Calculated properties

- interstitial hydrogen in a monoclinic HfO2(010) stack between TiN(001) electrodes, enriched by 7.5 O per nm², at interface 1, 2.1 Å away from the last atomic plane of the electrode, 9.4×10¹³ cm⁻²: GGA-PBEsol (remark: one site in one model) number of electrons donated to the metal gate by the defect, Bader partitioning 0.40, Bader effective charge of the H atom (negative = electrons gained) 0.63 e